{"formula": "monoclinic ZrO2", "sg": "P21/c", "case": "Cl on O's site next to interstitial H, charge -1, spin 1/2, on the O site with 3 Zr at a mean 2.09 Å, about C1 symmetry, nucleus: Cl with 1 H at 2.42 Å, 4 Zr at 2.44 to 2.85 Å and 3 O at 2.55 to 2.77 Å, part of the defect, 2.47 Å from the atom with the most spin", "xc": "DD-PBE0 on HSE06 geometries", "³⁵Cl NQCC [MHz]": 11.8, "N↑ − N↓ in the atom's Voronoi cell [electrons]": 0.021}